DFT results

According to HSE06 on r²SCAN geometries, an O atom (bonded to 2 Ga and 2 Zn at 1.87 to 2.22 Å) in amorphous gallium zinc oxide with an atomic Ga:Zn ratio of 5:1 (no defects, quench #5) (remark: such values missed their lab check; a learned potential made the glass; the sign means little, as η is near 1) has a quadrupole coupling C_Q of ¹⁷O of -3.43 MHz.